Computed values

* monoclinic KAgCdS2 in P2/c, monoclinic: DFT-LDA mean electron mass 0.39 m_e
* cubic Y2MnS4 in Fd-3m, cubic, [001] axis strained by +3%, remaining dimensions unchanged: GGA-PBEsol mean electron mass 0.24 m_e
* rock-salt ZnO, [111] axis strained by -1.5%, remaining dimensions unchanged: GGA-PBEsol mean electron mass 0.19 m_e; vs lab value: unstrained ZnO (wurtzite, P63mc): electron mass 0.27 m_e
* hexagonal KYO2 in P63/mmc, hexagonal: r2SCAN meta-GGA mean electron mass 0.77 m_e